DFT results

clean Cu(111) vs. amorphous SiO2 with 4.1 OH/nm², initial uptake of (cyclopentadienyl)trimethoxohafnium after the inhibitor bis(dimethylamino)dimethylsilane (100 Pa; a full layer wherever it stays), under 10 Pa of precursor by transition-state theory on optB88-vdW//r2SCAN+rVV10 (no better than guessing on published processes) (remark: r2SCAN+rVV10 missed its lab check on sticking probabilities; first steps on ideal surfaces, not a film's selectivity; one patch of a glass that a learned potential made; the limits are for a further step that takes 1 s or no time; the slab has a lower form; this approach missed its lab check on selectivity; uptake on SiO2 is rough) => lower bound on log10 of the ratio of uptake rates, Cu(111) to SiO2, at 150 °C 1.1, lower bound on log10 of the ratio of uptake rates, Cu(111) to SiO2, at 250 °C -1.0, lower bound on log10 of the ratio of uptake rates, Cu(111) to SiO2, at 350 °C -2.5, upper limit of the common logarithm of the uptake rate on Cu(111) divided by that on SiO2, 150 °C 2.7, upper limit of the common logarithm of the uptake rate on Cu(111) divided by that on SiO2, 250 °C 2.6, upper limit of the common logarithm of the uptake rate on Cu(111) divided by that on SiO2, 350 °C 2.5